DFT results

r2SCAN with semicore states gives an O atom (bonded to 1 In and 2 Ga at 1.84 to 2.11 Å) (the lower in coupling of 2 such) in a-InGaZnO4 at a low density of 5.24 g/cm³ (quenched, defect-free, sample ID 1) (remark: such values missed their lab check; a learned potential made the glass) a C_Q (e²qQ/h) of ¹⁷O of -5.01 MHz.